C$_2$H$_6$Br$_5$SeTa [Cmc2$_1$, No. 36] / DD-r2SCANH / computed smallest direct gap 4.007 eV
Si2C3 [Imma], +2.4% biaxial strain in the (010) plane, other dimensions held / r2SCAN+D3(BJ) (remark: doubtful: the k-mesh, or the interpolation on it, may be too coarse) / density of states within about 0.2 eV of the Fermi level 0.214 states/eV per atom